* Ba4Sc4AsP3 (I4mm, tetragonal): MACE-MPA-0 (machine-learned potential) transverse sound velocity vt of the polycrystalline aggregate 1.528 km/s, Debye temperature derived from elastic moduli 160.7 K